First-principles data

When TaNbC2 (space group P-6m2) is calculated with SevenNet-0 (machine-learned potential), the G_VRH is 50.40 GPa, the polycrystalline Young's modulus (Hill) is 141.2 GPa and the Voigt-Reuss-Hill Poisson ratio ν_VRH is 0.401.